chalcopyrite GaAgS2, Pd-on-Ag substitution (Pd_Ag), Pd doping level: 25% by GGA-PBEsol → total spin moment m_s of the cell 0.974 μB, maximum atom-resolved spin moment 0.436 μB
α-quartz SiO2 [P3221], Li substituting for Si, 16.7% Li by PBE0 → total spin moment m_s of the cell 3 μB, maximum atom-resolved spin moment 0.599 μB
SnGe2Si7 [P1], neutral Si vacancy (site 6 of 7), 30-atom cell by MS0 (remark: doubtful: the run may have ended in a false, metastable or unconverged electronic or spin state) → total spin moment m_s of the cell 0.207 μB, maximum atom-resolved spin moment 0.035 μB
Al3Ga5Se7S [P3m1, No. 156], P-on-Se substitution (P_Se) (site 3 of 7), P doping level: 14.3% by r2SCAN+rVV10 (remark: doubtful) → total spin moment m_s of the cell 0.225 μB, maximum atom-resolved spin moment 0.070 μB